First-principles data

When the (211) face of CrFeTeO6 (space group #102) is calculated with r²SCAN (remark: may be polar), the E_surf is 1.27 J m⁻².

We ran r2SCAN+U on the (011) face of perovskite CrMn2SbO6 and found that its E_surf is 1.24 J m⁻².